First-principles data

r²SCAN + SOC gives p-type transport in C2H9NO6P2 in P-1 an absolute Seebeck coefficient S(T = 900 K) at doping level N = 1e+18 cm⁻³ of 781 μV/K, an absolute Seebeck coefficient S(T = 900 K) at doping level N = 1e+19 cm⁻³ of 582 μV/K, an absolute Seebeck coefficient S(T = 900 K) at doping level N = 1e+20 cm⁻³ of 384 μV/K and an absolute Seebeck coefficient S(T = 900 K) at doping level N = 1e+21 cm⁻³ of 188 μV/K.

r²SCAN + SOC gives electrons in Ca3Ge2As4 in P21/c (remark: The undoped crystal's own electrons and holes change the coefficient by 10 μV/K or more up to 10¹⁸ per cm³ at 900 K, and the second set's often at heavier doping and lower temperature too. Those values hang on the gap, and on giving electrons and holes the same relaxation time. r2SCAN usually makes a gap too narrow. In the DFT code and without spin-orbit coupling, HSE06 gives these bands a gap of 1.22 eV) an absolute Seebeck coefficient S(T = 900 K) at doping level N = 1e+18 cm⁻³ of -527 μV/K, an absolute Seebeck coefficient S(T = 900 K) at doping level N = 1e+19 cm⁻³ of -469 μV/K, an absolute Seebeck coefficient S(T = 900 K) at doping level N = 1e+20 cm⁻³ of -274 μV/K and an absolute Seebeck coefficient S(T = 900 K) at doping level N = 1e+21 cm⁻³ of -92 μV/K.

HSE06 + SOC gives p-type transport in InAlO3 in R-3 an absolute Seebeck coefficient S(T = 900 K) at doping level N = 1e+18 cm⁻³ of 886 μV/K, an absolute Seebeck coefficient S(T = 900 K) at doping level N = 1e+19 cm⁻³ of 688 μV/K, an absolute Seebeck coefficient S(T = 900 K) at doping level N = 1e+20 cm⁻³ of 489 μV/K and an absolute Seebeck coefficient S(T = 900 K) at doping level N = 1e+21 cm⁻³ of 293 μV/K.

HSE06 + SOC gives n-type conduction in ordered Ba1.5Sr0.5ZnWO6 in R3m an absolute Seebeck coefficient S(T = 900 K) at doping level N = 1e+18 cm⁻³ of -787 μV/K, an absolute Seebeck coefficient S(T = 900 K) at doping level N = 1e+19 cm⁻³ of -589 μV/K, an absolute Seebeck coefficient S(T = 900 K) at doping level N = 1e+20 cm⁻³ of -391 μV/K and an absolute Seebeck coefficient S(T = 900 K) at doping level N = 1e+21 cm⁻³ of -195 μV/K.

HSE06 + SOC gives electrons in CoInTeO6 in P312 an absolute Seebeck coefficient S(T = 900 K) at doping level N = 1e+18 cm⁻³ of -498 μV/K, an absolute Seebeck coefficient S(T = 900 K) at doping level N = 1e+19 cm⁻³ of -302 μV/K and an absolute Seebeck coefficient S(T = 900 K) at doping level N = 1e+20 cm⁻³ of -132 μV/K.

r²SCAN + SOC gives holes in Ca2Sb2S5 in P21/c an absolute Seebeck coefficient S(T = 900 K) at doping level N = 1e+18 cm⁻³ of 640 μV/K, an absolute Seebeck coefficient S(T = 900 K) at doping level N = 1e+19 cm⁻³ of 442 μV/K, an absolute Seebeck coefficient S(T = 900 K) at doping level N = 1e+20 cm⁻³ of 250 μV/K and an absolute Seebeck coefficient S(T = 900 K) at doping level N = 1e+21 cm⁻³ of 90 μV/K.

HSE06 + SOC gives electrons in MgHfN2 in R-3m an absolute Seebeck coefficient S(T = 900 K) at doping level N = 1e+18 cm⁻³ of -630 μV/K, an absolute Seebeck coefficient S(T = 900 K) at doping level N = 1e+19 cm⁻³ of -432 μV/K, an absolute Seebeck coefficient S(T = 900 K) at doping level N = 1e+20 cm⁻³ of -240 μV/K and an absolute Seebeck coefficient S(T = 900 K) at doping level N = 1e+21 cm⁻³ of -85 μV/K.

r²SCAN + SOC gives p-type transport in chalcopyrite CdSnAs2 (remark: The undoped crystal's own electrons and holes change the coefficient by 10 μV/K or more up to 10¹⁹ per cm³ at 300 K, up to 10¹⁹ at 600 K and up to 10²⁰ at 900 K, and the second set's often at heavier doping and lower temperature too. Those values, of which some even have their sign reversed, hang on the gap, and on giving electrons and holes the same relaxation time. r2SCAN usually makes a gap too narrow. HSE06 gives these bands a gap of 0.25 eV) an absolute Seebeck coefficient S(T = 900 K) at doping level N = 1e+18 cm⁻³ of -45 μV/K, an absolute Seebeck coefficient S(T = 900 K) at doping level N = 1e+19 cm⁻³ of 61 μV/K, an absolute Seebeck coefficient S(T = 900 K) at doping level N = 1e+20 cm⁻³ of 228 μV/K and an absolute Seebeck coefficient S(T = 900 K) at doping level N = 1e+21 cm⁻³ of 110 μV/K.

HSE06 + SOC predicts that n-type conduction in Cu3NbSeS3 in R3m has an absolute Seebeck coefficient S(T = 900 K) at doping level N = 1e+18 cm⁻³ of -744 μV/K, an absolute Seebeck coefficient S(T = 900 K) at doping level N = 1e+19 cm⁻³ of -546 μV/K, an absolute Seebeck coefficient S(T = 900 K) at doping level N = 1e+20 cm⁻³ of -348 μV/K and an absolute Seebeck coefficient S(T = 900 K) at doping level N = 1e+21 cm⁻³ of -157 μV/K.

r²SCAN + SOC gives p-type transport in K2Na(NH2)3 in P42/m (remark: The holes are so heavy that they may hop rather than move in bands, which the calculation assumes) an absolute Seebeck coefficient S(T = 900 K) at doping level N = 1e+18 cm⁻³ of 841 μV/K, an absolute Seebeck coefficient S(T = 900 K) at doping level N = 1e+19 cm⁻³ of 642 μV/K, an absolute Seebeck coefficient S(T = 900 K) at doping level N = 1e+20 cm⁻³ of 444 μV/K and an absolute Seebeck coefficient S(T = 900 K) at doping level N = 1e+21 cm⁻³ of 247 μV/K.

r²SCAN + SOC predicts that n-type conduction in PtSeO3 in P21/m has an absolute Seebeck coefficient S(T = 900 K) at doping level N = 1e+18 cm⁻³ of -795 μV/K, an absolute Seebeck coefficient S(T = 900 K) at doping level N = 1e+19 cm⁻³ of -597 μV/K, an absolute Seebeck coefficient S(T = 900 K) at doping level N = 1e+20 cm⁻³ of -399 μV/K and an absolute Seebeck coefficient S(T = 900 K) at doping level N = 1e+21 cm⁻³ of -209 μV/K.

r²SCAN + SOC gives p-type transport in α-LiNbWO6 an absolute Seebeck coefficient S(T = 900 K) at doping level N = 1e+18 cm⁻³ of 736 μV/K, an absolute Seebeck coefficient S(T = 900 K) at doping level N = 1e+19 cm⁻³ of 537 μV/K, an absolute Seebeck coefficient S(T = 900 K) at doping level N = 1e+20 cm⁻³ of 339 μV/K and an absolute Seebeck coefficient S(T = 900 K) at doping level N = 1e+21 cm⁻³ of 145 μV/K.

HSE06 + SOC gives p-type transport in Sr2ZnSbP in Cmc21 an absolute Seebeck coefficient S(T = 900 K) at doping level N = 1e+18 cm⁻³ of 289 μV/K, an absolute Seebeck coefficient S(T = 900 K) at doping level N = 1e+19 cm⁻³ of 296 μV/K and an absolute Seebeck coefficient S(T = 900 K) at doping level N = 1e+20 cm⁻³ of 134 μV/K.

r²SCAN + SOC predicts that p-type transport in Sr6YRh(BO3)6 in R-3 (remark: The holes are so heavy that they may hop rather than move in bands, which the calculation assumes) has an absolute Seebeck coefficient S(T = 900 K) at doping level N = 1e+18 cm⁻³ of 776 μV/K, an absolute Seebeck coefficient S(T = 900 K) at doping level N = 1e+19 cm⁻³ of 577 μV/K, an absolute Seebeck coefficient S(T = 900 K) at doping level N = 1e+20 cm⁻³ of 378 μV/K and an absolute Seebeck coefficient S(T = 900 K) at doping level N = 1e+21 cm⁻³ of 174 μV/K.

r²SCAN + SOC predicts that n-type conduction in La2Bi2Ti3O12 in Fmm2 has an absolute Seebeck coefficient S(T = 900 K) at doping level N = 1e+18 cm⁻³ of -576 μV/K, an absolute Seebeck coefficient S(T = 900 K) at doping level N = 1e+19 cm⁻³ of -379 μV/K, an absolute Seebeck coefficient S(T = 900 K) at doping level N = 1e+20 cm⁻³ of -192 μV/K and an absolute Seebeck coefficient S(T = 900 K) at doping level N = 1e+21 cm⁻³ of -87 μV/K.

r²SCAN + SOC predicts that p-type transport in ordered BeSe0.5S0.5 in P-4m2 has an absolute Seebeck coefficient S(T = 900 K) at doping level N = 1e+18 cm⁻³ of 686 μV/K, an absolute Seebeck coefficient S(T = 900 K) at doping level N = 1e+19 cm⁻³ of 489 μV/K, an absolute Seebeck coefficient S(T = 900 K) at doping level N = 1e+20 cm⁻³ of 298 μV/K and an absolute Seebeck coefficient S(T = 900 K) at doping level N = 1e+21 cm⁻³ of 141 μV/K.

r²SCAN + SOC gives n-type conduction in Mg2SiO4 in Cmc21 an absolute Seebeck coefficient S(T = 900 K) at doping level N = 1e+18 cm⁻³ of -516 μV/K, an absolute Seebeck coefficient S(T = 900 K) at doping level N = 1e+19 cm⁻³ of -320 μV/K and an absolute Seebeck coefficient S(T = 900 K) at doping level N = 1e+20 cm⁻³ of -142 μV/K.

r²SCAN + SOC gives p-type transport in orthorhombic CsPbBr3 an absolute Seebeck coefficient S(T = 900 K) at doping level N = 1e+18 cm⁻³ of 776 μV/K, an absolute Seebeck coefficient S(T = 900 K) at doping level N = 1e+19 cm⁻³ of 578 μV/K, an absolute Seebeck coefficient S(T = 900 K) at doping level N = 1e+20 cm⁻³ of 379 μV/K and an absolute Seebeck coefficient S(T = 900 K) at doping level N = 1e+21 cm⁻³ of 182 μV/K.

r²SCAN + SOC gives n-type conduction in La2GeMoO8 in I-4 an absolute Seebeck coefficient S(T = 900 K) at doping level N = 1e+18 cm⁻³ of -802 μV/K, an absolute Seebeck coefficient S(T = 900 K) at doping level N = 1e+19 cm⁻³ of -604 μV/K, an absolute Seebeck coefficient S(T = 900 K) at doping level N = 1e+20 cm⁻³ of -405 μV/K and an absolute Seebeck coefficient S(T = 900 K) at doping level N = 1e+21 cm⁻³ of -208 μV/K.

HSE06 + SOC predicts that p-type transport in ordered ZnSiAs1.5P0.5 in C2 has an absolute Seebeck coefficient S(T = 900 K) at doping level N = 1e+18 cm⁻³ of 648 μV/K, an absolute Seebeck coefficient S(T = 900 K) at doping level N = 1e+19 cm⁻³ of 452 μV/K, an absolute Seebeck coefficient S(T = 900 K) at doping level N = 1e+20 cm⁻³ of 268 μV/K and an absolute Seebeck coefficient S(T = 900 K) at doping level N = 1e+21 cm⁻³ of 123 μV/K.

HSE06 + SOC predicts that n-type conduction in calcite-type AlBO3 in R-3c has an absolute Seebeck coefficient S(T = 900 K) at doping level N = 1e+18 cm⁻³ of -685 μV/K, an absolute Seebeck coefficient S(T = 900 K) at doping level N = 1e+19 cm⁻³ of -487 μV/K, an absolute Seebeck coefficient S(T = 900 K) at doping level N = 1e+20 cm⁻³ of -292 μV/K and an absolute Seebeck coefficient S(T = 900 K) at doping level N = 1e+21 cm⁻³ of -119 μV/K.

r²SCAN + SOC gives n-type conduction in γ-P3N5 in Imm2 an absolute Seebeck coefficient S(T = 900 K) at doping level N = 1e+18 cm⁻³ of -717 μV/K, an absolute Seebeck coefficient S(T = 900 K) at doping level N = 1e+19 cm⁻³ of -519 μV/K, an absolute Seebeck coefficient S(T = 900 K) at doping level N = 1e+20 cm⁻³ of -321 μV/K and an absolute Seebeck coefficient S(T = 900 K) at doping level N = 1e+21 cm⁻³ of -134 μV/K.

HSE06 + SOC predicts that n-type conduction in CuInTeS in R3m has an absolute Seebeck coefficient S(T = 900 K) at doping level N = 1e+18 cm⁻³ of -31 μV/K, an absolute Seebeck coefficient S(T = 900 K) at doping level N = 1e+19 cm⁻³ of -32 μV/K, an absolute Seebeck coefficient S(T = 900 K) at doping level N = 1e+20 cm⁻³ of -36 μV/K and an absolute Seebeck coefficient S(T = 900 K) at doping level N = 1e+21 cm⁻³ of -52 μV/K.

r²SCAN + SOC predicts that electrons in Ag2MgGeSe4 in I-4 has an absolute Seebeck coefficient S(T = 900 K) at doping level N = 1e+18 cm⁻³ of -406 μV/K, an absolute Seebeck coefficient S(T = 900 K) at doping level N = 1e+19 cm⁻³ of -224 μV/K and an absolute Seebeck coefficient S(T = 900 K) at doping level N = 1e+20 cm⁻³ of -113 μV/K.